Calculated properties

Crystal	Space group	Case	Method	Remark	Result
tetragonal Y<sub>2</sub>Ti<sub>2</sub>O<sub>5</sub>S<sub>2</sub> (yttrium titanium oxysulfide)	I4/mmm, no. 139	n-type carriers	HSE06 + SOC	-	thermoelectric power at 600 K and a carrier density of 1e+18 cm⁻³ -630 μV K⁻¹; thermoelectric power at 600 K and a carrier density of 1e+19 cm⁻³ -431 μV K⁻¹; thermoelectric power at 600 K and a carrier density of 1e+20 cm⁻³ -234 μV K⁻¹; thermoelectric power at 600 K and a carrier density of 1e+21 cm⁻³ -59 μV K⁻¹
zinc-blende beryllium monosulfide	F-43m, no. 216	holes in the valence band	HSE06 + SOC	-	thermoelectric power at 600 K and a carrier density of 1e+18 cm⁻³ 670 μV K⁻¹; thermoelectric power at 600 K and a carrier density of 1e+19 cm⁻³ 473 μV K⁻¹; thermoelectric power at 600 K and a carrier density of 1e+20 cm⁻³ 281 μV K⁻¹; thermoelectric power at 600 K and a carrier density of 1e+21 cm⁻³ 116 μV K⁻¹
monoclinic MgWO<sub>4</sub> (magnesium wolframate)	P2/c, no. 13	holes in the valence band	HSE06 + SOC	-	thermoelectric power at 600 K and a carrier density of 1e+18 cm⁻³ 739 μV K⁻¹; thermoelectric power at 600 K and a carrier density of 1e+19 cm⁻³ 541 μV K⁻¹; thermoelectric power at 600 K and a carrier density of 1e+20 cm⁻³ 347 μV K⁻¹; thermoelectric power at 600 K and a carrier density of 1e+21 cm⁻³ 180 μV K⁻¹
trigonal CaAl<sub>2</sub>Ge<sub>2</sub>	P-3m1, no. 164	holes in the valence band	HSE06 + SOC	-	thermoelectric power at 600 K and a carrier density of 1e+18 cm⁻³ -73 μV K⁻¹; thermoelectric power at 600 K and a carrier density of 1e+19 cm⁻³ -67 μV K⁻¹; thermoelectric power at 600 K and a carrier density of 1e+20 cm⁻³ 13 μV K⁻¹; thermoelectric power at 600 K and a carrier density of 1e+21 cm⁻³ 49 μV K⁻¹
orthorhombic SnB<sub>2</sub>S<sub>4</sub>	Cccm, no. 66	n-type carriers	r2SCAN + SOC	-	thermoelectric power at 600 K and a carrier density of 1e+18 cm⁻³ -683 μV K⁻¹; thermoelectric power at 600 K and a carrier density of 1e+19 cm⁻³ -486 μV K⁻¹; thermoelectric power at 600 K and a carrier density of 1e+20 cm⁻³ -293 μV K⁻¹; thermoelectric power at 600 K and a carrier density of 1e+21 cm⁻³ -122 μV K⁻¹
Ga2MoO6	P42/mnm	electrons	HSE06 + SOC	-	thermoelectric power at 600 K and a carrier density of 1e+18 cm⁻³ -561 μV K⁻¹; thermoelectric power at 600 K and a carrier density of 1e+19 cm⁻³ -364 μV K⁻¹; thermoelectric power at 600 K and a carrier density of 1e+20 cm⁻³ -179 μV K⁻¹; thermoelectric power at 600 K and a carrier density of 1e+21 cm⁻³ -59 μV K⁻¹
monoclinic InSb<sub>2</sub>Se	C2/m, no. 12	holes in the valence band	HSE06 + SOC	-	thermoelectric power at 600 K and a carrier density of 1e+18 cm⁻³ 48 μV K⁻¹; thermoelectric power at 600 K and a carrier density of 1e+19 cm⁻³ 190 μV K⁻¹; thermoelectric power at 600 K and a carrier density of 1e+20 cm⁻³ 146 μV K⁻¹; thermoelectric power at 600 K and a carrier density of 1e+21 cm⁻³ 33 μV K⁻¹
rhombohedral Ag<sub>2</sub>GeTeO<sub>6</sub>	R3, no. 146	n-type carriers	HSE06 + SOC	-	thermoelectric power at 600 K and a carrier density of 1e+18 cm⁻³ -428 μV K⁻¹; thermoelectric power at 600 K and a carrier density of 1e+19 cm⁻³ -236 μV K⁻¹; thermoelectric power at 600 K and a carrier density of 1e+20 cm⁻³ -82 μV K⁻¹
rhombohedral HgZnO<sub>2</sub>	R-3m, no. 166	holes in the valence band	HSE06 + SOC	-	thermoelectric power at 600 K and a carrier density of 1e+18 cm⁻³ 807 μV K⁻¹; thermoelectric power at 600 K and a carrier density of 1e+19 cm⁻³ 609 μV K⁻¹; thermoelectric power at 600 K and a carrier density of 1e+20 cm⁻³ 411 μV K⁻¹; thermoelectric power at 600 K and a carrier density of 1e+21 cm⁻³ 217 μV K⁻¹
triclinic Lu<sub>4</sub>Zr<sub>3</sub>O<sub>12</sub>	P-1, no. 2	holes in the valence band	r2SCAN + SOC	The holes are so heavy that they may hop rather than move in bands, which the calculation assumes	thermoelectric power at 600 K and a carrier density of 1e+18 cm⁻³ 834 μV K⁻¹; thermoelectric power at 600 K and a carrier density of 1e+19 cm⁻³ 635 μV K⁻¹; thermoelectric power at 600 K and a carrier density of 1e+20 cm⁻³ 437 μV K⁻¹; thermoelectric power at 600 K and a carrier density of 1e+21 cm⁻³ 241 μV K⁻¹
tetragonal BaCa<sub>2</sub>Ti<sub>2</sub>H<sub>14</sub>	I4/mmm, no. 139	holes in the valence band	r2SCAN + SOC	-	thermoelectric power at 600 K and a carrier density of 1e+18 cm⁻³ 664 μV K⁻¹; thermoelectric power at 600 K and a carrier density of 1e+19 cm⁻³ 466 μV K⁻¹; thermoelectric power at 600 K and a carrier density of 1e+20 cm⁻³ 268 μV K⁻¹; thermoelectric power at 600 K and a carrier density of 1e+21 cm⁻³ 80 μV K⁻¹
MgCdZn2Te4	I-42m	electrons	r2SCAN + SOC	-	thermoelectric power at 600 K and a carrier density of 1e+18 cm⁻³ -337 μV K⁻¹; thermoelectric power at 600 K and a carrier density of 1e+19 cm⁻³ -161 μV K⁻¹; thermoelectric power at 600 K and a carrier density of 1e+20 cm⁻³ -89 μV K⁻¹